Simulation summary

amorphous Si3N4 with 4.3 NH2 and 4.3 NH per nm², carrying the product of N-H* + Ru(EtCp)2 → N-Ru(EtCp)* + EtCpH, reaction Ru(EtCp)* + H2 → RuH* + EtCpH, 1.16 nm² of surface per supercell
functional: r²SCAN+rVV10
remark: not checked against measurements; a structure isn't fully relaxed; its edge-sharing tetrahedra may be unusually reactive; one patch of a glass that a learned potential made; the precursor's own reaction is doubtful; the slab has a lower form
ΔE_rxn (separated reactants → adsorbed products): 0.56 eV
byproduct desorption energy, E_des: 2.69 eV

β-Ga2O3 (C2/m), vacancy of Ga next to a vacancy of O, charge 0, spin 1/2, on the Ga site with 4 O at a mean 1.84 Å and the O site with 3 Ga at a mean 1.91 Å, about Cs symmetry, nucleus: Ga with 6 O at 1.91 to 2.14 Å, 1.98 Å from the atom with the most spin, mean of 2 alike
functional: PBEsol on HSE06 geometries
nuclear quadrupole coupling constant (NQCC) of gallium-69: 12.9 MHz
site spin magnetisation (Voronoi-cell integration): -0.006 electrons

Q³ α-cristobalite SiO2(101) surface (4.9 SiOH nm⁻²), band of the rock of CH3 bonded to C (mixed with the wag of CH2 bonded to C and Si; one mode per cell) at the reacting site after the step O-H* + Si(nPr)(OMe)3 → O-Si(nPr)(OMe)2* + MeOH, computational cell 1.6 nm² in area
functional: rev-vdW-DF2
remark: not checked against measurements; the product may have lower forms
per-cell infrared absorption intensity for light polarized normal to the surface: 0.6 km/mol

am-InGaZnO4, O atom (bonded to 1 In and 3 Zn; 3.15 Å from the defect) at interstitial H (charge -1; as H on metal; nearest metals Zn at 1.7 Å, Zn at 1.7 Å, Ga at 2.8 Å, Zn at 3.4 Å and Ga at 3.5 Å)
functional: HSE06 on r²SCAN geometries
remark: such values missed their lab check; a learned potential made the glass; usually not the lowest form at this charge; includes a lasting rearrangement of the glass
¹⁷O quadrupole coupling constant (C_Q): -2.94 MHz

gas-phase dissociation of the loosely bound SnH2(C2H4)⁻ complex into SnH2⁻ and C2H4
functional: ωB97M-V//ωB97X-D3(BJ)
remark: not checked against measurements
E_diss at 0 K: 0.13 eV

PH3* → PH2* + H* on Ir(111)
functional: RPBE//rev-vdW-DF2
remark: not checked against measurements
reaction energy relative to isolated adsorbed species, without coadsorbate interactions: -0.65 eV

amorphous Si36N22C28H54 (SiCN:H, [H] = 39 at.%), reaction Si-H + HBr → Si-Br + H2 of one molecule with one Si-H bond, single site chosen for low TS energy, bond length: 1.5 Å, attacked Si coordination: 1 H + 1 N + 2 C, leaving H coordination: 1 Si
functional: PBE0-D3(BJ) on r²SCAN+rVV10 geometries
remark: barely checked against measurements; the glass is a bond-switching model; probably about 0.2 eV too low, to judge by coupled cluster on molecules; the highest of 2 saddles
relative TS energy ΔETS (w.r.t. the gas-phase reactant and guest-free glass): 0.30 eV
activation energy Ea from the lowest-energy pre-reaction state at the bond: 0.72 eV

SrTiO3 perovskite, (110) epitaxy on BaSnO3, misfit fully accommodated elastically, film symmetry Cc
functional: r²SCAN+rVV10
remark: not checked against measurements
average bond length at the Sr sites: 2.766 angstrom
shortest Sr–ligand distance: 2.605 angstrom
ECN of Sr: 10.3
max. Sr displacement from ideal site: 0.26 angstrom
average bond length at the Ti sites: 1.925 angstrom
shortest Ti–ligand distance: 1.847 angstrom

gas-phase dissociation Ge(OH)(acac)⁻ → Ge(acac) + OH⁻, acac: acetylacetonato
functional: ωB97M-V//ωB97X-D3(BJ)
remark: not checked against measurements
E_diss at 0 K: 3.35 eV

bare C54-TiSi2(001), surface Ti atom (bonded to 8 Si, and to O of the adsorbate; level with the adsorbate-free surface's top heavy atom) beside intact adsorbed EtOH, coverage 0.64 per nm²
functional: RPBE ΔSCF on r²SCAN+rVV10 geometries
remark: its lab check passed, but had no case like this; the thin slab distorts; the surface is metastable, as it has a lower form; its calibration, in a metal, may not carry over
Ti 2p3/2 core-level binding energy (CLBE, Fermi-level reference, aligned to one measured peak): 454.05 eV

the transition state of the gas-phase ligand exchange Pt(MeCp)(CH3)3 + BH3 → PtH(MeCp)(CH3)2 + BH2CH3, singlet path
functional: ωB97X-D3(BJ)
breaking Pt–C bond length: 2.07 angstrom
Mayer bond order (MBO) of the Pt–C bond being broken: 0.79
breaking B–H bond length: 1.22 angstrom
Mayer bond order (MBO) of the B–H bond being broken: 0.82
bond-forming Pt···H distance: 2.11 angstrom
Mayer's bond order for the nascent platinum-hydrogen bond: 0.12

alpha-Al2O3 (R-3c), substitutional W impurity at the Al site, q = +3, defect density 1×10²⁰ cm⁻³, without phonon-carrier scattering, orientational average
functional: PBEsol (partly with r²SCAN force constants) + T-matrix and Boltzmann transport
remark: the same calculation in r2SCAN missed its lab check on dopants that give free carriers; the defect's scattering is probably a little low
kL (T = 200 K): 31.8 W/m·K
kL (T = 400 K): 17.3 W/m·K
kL (T = 600 K): 12.4 W/m·K

amorphous HfO2 with 6.7 OH per nm², reaction O-H* + Hf(OtBu)4 → O-Hf(OtBu)3* + tBuOH (Hf(OtBu)4 = tetrakis(tert-butoxo)hafnium) at a full inhibitor layer of butylphosphonic acid (bound by BuPO3H2 + OH* → PC4H10O3* + H2O; 3.3 per nm²), less one molecule per cell,, 1.19 nm² cell
functional: HSE06-D3(BJ)//r²SCAN+rVV10
remark: not checked against measurements; a surface atom is drawn up, over an unknown barrier; an unconfirmed saddle; one patch of a glass that a learned potential made
ΔETS (vs. separated reactants): -0.34 eV
transition-state destabilization by the inhibitor (positive if raised), inhibited minus uninhibited surface at their respective best sites: 1.79 eV

NiSi(010) (clean surface, Pnma indexing, b = shortest axis), surface Si atom (bonded to 4 Ni and Si, and to Cl of the adsorbate; 0.1 Å above the adsorbate-free surface's top heavy atom) beside reacted GaCl3 (split into Cl2Ga (on Ni and Si) and Cl (on Si)), areal coverage of 0.89 per square nanometer
functional: RPBE ΔSCF on r²SCAN+rVV10 geometries
remark: its lab check passed, but had no case like this; the thin slab distorts; the surface is metastable, as it has a lower form; other products may be lower
Si 2p3/2 core-level binding energy (CLBE, Fermi-level reference, aligned to one measured peak): 99.84 eV
Si 2p3/2 BE shift from the substrate signal: 0.16 eV

an O vacancy with added NH near the interface of amorphous SiO2 on amorphous InGaZnO4 (model 2), 2.3 Å into the amorphous InGaZnO4 from interface 1
functional: HSE06
remark: one site in one model; the defect moves or rebonds away from this site; an unsure charge correction; a lower structure may be missing; the passivant doesn't stay bonded at the defect; includes a wider rearrangement of the stack; not checked against measurements
EB vs. free NH radical, positive if bound, constant charge +2: 1.56 eV
NH binding energy Eb (free-radical reference, EF at the a-InGaZnO4 VBM, positive = bound): 4.15 eV
NH binding energy referenced to the isolated radical (Fermi level at the center of the amorphous InGaZnO4 bandgap, positive if favorable): 1.79 eV

bare Si(100) in the p(2×2) buckled-dimer reconstruction, C atom (in CH3; bonded to 3 H, and to Si of the surface) of reacted AlMe2(OiPr) (split into C4H10AlO (on Si) and CH3 (on Si)), areal coverage of 0.85 per square nanometer
functional: r²SCAN on r²SCAN+rVV10 geometries
remark: other products may be lower
initial-state Bader charge of C (no core hole): -0.71 e
Bader charge of C with the core hole (hole charge included): -1.40 e
core-hole-induced increase in the adsorbate's Bader electron count (overestimates CT): 0.25

parallel-stacked bilayer WS2 along the AbA BcB → AbA CaC sliding path, -1% in-plane biaxial strain, sites labeled bottom to top, uppercase for anions and lowercase for cations
functional: rev-vdW-DF2
remark: not checked against measurements; sensitive to the choice of valence shells
FK-model line energy of a shear stacking boundary: 1.011 eV/nm
formation energy of a tensile domain wall within the FK model: 1.603 eV/nm
tensile domain wall thickness in the FK model: 6.93 nm

SiC (P63mc), interstitial fluorine at the basal 90° Shockley partial with an carbon core, 4H polytype, Burgers vector 1/3⟨1-100⟩, line along ⟨11-20⟩, glide plane (0001), core structure: glide set, with the single-period reconstruction, one defect per 12.3 Å of line
functional: r2SCAN
shortest interatomic distance from F in the bulk crystal (charge state -1): 1.86 angstrom
Lowdin charge of F, bulk defect in charge state -1: -0.44 e

formation of SiH3SiH2SiH2* and HCl* from Si3H8* and Cl* on Si-terminated MoSi2(10-11) (hexagonal phase)
functional: harmonic transition-state theory on r²SCAN+rVV10//rev-vdW-DF2
remark: the same calculation in rev-vdW-DF2 missed its lab check on barriers; a bond is so stretched that an adsorbate may be little more than its pieces; a lower path, on which other bonds change too, may exist
log₁₀(k_−1/s⁻¹), reverse step, per site with θ = 1 for each reacting adsorbate, T = 300 °C: -0.7

niobium carbide NbC (Fm-3m), substitutional Co impurity at the Nb site
functional: r2SCAN
remark: not checked against measurements
defect formation energy of dissolved Co, chemical potentials fixed by bulk Co and bulk Nb: 3.55 eV

amorphous In2O3 containing an H_i defect, simulation cell of 180 atoms, sample ID 5
functional: r²SCAN + transition-state theory
remark: a learned potential made the glass; the activation energy is too high, to judge by measurements
Ea of defect diffusion in charge state +1, 100–400 °C: 1.24 eV
lg(D0 / cm² s⁻¹), charge state +1, Arrhenius fit over 100–400 °C: -1.2

hydroxylated m-ZrO2(-111) slab carrying 4.5 bridging OH per nm², HfCl4 adsorbed on a full inhibitor layer of (dimethylamino)trimethylsilane (bound by SiMe3(NMe2) + H* → SiC3H9* + C2H7N; 3.0 per nm²), 1.33 nm² of surface per supercell
functional: rev-vdW-DF2//r²SCAN+rVV10
remark: not checked against measurements
molecular ΔE_ads (negative for binding): -0.30 eV

O vacancy in the vicinity of the a-SiO2/a-Al2O3 interface, 0.5 Å into the amorphous SiO2 from interface 1, total charge +1, reaction: H in the O vacancy → the vacancy + H on a nearby anion
functional: r2SCAN
remark: one path at one site in one model; more than one step, with one saddle converged; the products have a lower arrangement; not checked against measurements
back-reaction barrier, Eb,rev: 0.44 eV

first activated complex formed when an aqueous H2PO4⁻ ion breaks the silicon–oxygen bond of the SiO2 model compound Si(OH)F2-OSiH3, 3 further explicit waters, etchant at 1 mol/L, associative path; at this point: Si-O forms
functional: ωB97M-V/SMD//B3LYP-D4
Wiberg bond order between the central Si and the leaving O: 0.73
intrinsic atomic orbital (IAO) charge on the Si center: 2.00 e
q_IAO(leaving O): -1.02 e
WBI of the forming Si–O bond: 0.21